Q: What does r²SCAN+rVV10 give for an Ag(111) (Fm$\bar{3}$m)/TeO$_{3}$(0001) (R$\bar{3}$c) junction (remark: this method failed a lab check: work of separation)?
A: The work of separation is 2.31 J/m².

Task: estimate the r²SCAN+rVV10 result for a Ta$_{4}$N$_{5}$(001) (I4/m)/AlN(10$\bar{1}$0) (P6$_{3}$mc) junction (remark: this method failed a lab check: work of separation).
Answer: work of separation 2.01 J/m²